Simulation summary

r2SCAN gives the (010) surface of InAlTe3 [P21/c] (12.2 Å film) a surface energy σ of 0.2 J m⁻².
HSE06+D3(BJ) gives HfTiNbTe6 [Cm] an electronic density of states near the Fermi level (within about 0.4 eV) of 0.398 states/eV per atom and an E_mix (ref. Hf2NbTe6 and Ti2NbTe6, both C2/m) of 5.400 meV per atom.
r2SCAN predicts that a neutral Ir-on-Al antisite (9-fold site) in LaIr2Al3 [Cmcm] (24-atom cell) has an electronic density of states near the Fermi level (within about 0.4 eV) of 0.493 states/eV per atom.
r2SCAN-L gives rhombohedral Al4CdAs4Se [#160] a computed Eg of 1.8 eV.
revTPSS predicts that a neutral boron-on-arsenic antisite defect (site 3 of 3) in rhombohedral B5PAs3Sb [#160] (40-atom cell, from the pure elements) (remark: doubtful: it includes the strain energy of another functional's geometry) has a formation enthalpy of 2.0 eV.
r2SCAN+rVV10 predicts that the (010) surface plane of monoclinic CoLaC2 [#9] (8.1 Å film) has an E_vac − E_CBM of 2.9 eV.
r2SCAN+rVV10 predicts that Ni2Br3Cl [P1] has an E_mix (ref. NiCl2 and NiBr2, both P21/c) of 2.986 meV per atom.
PBEsol+DMFT gives orthorhombic VCa3N3 [#63] a max. long-lived d moment (PM state) of 0.000 Bohr magnetons and a largest instantaneous d-electron local moment of 1.516 Bohr magnetons.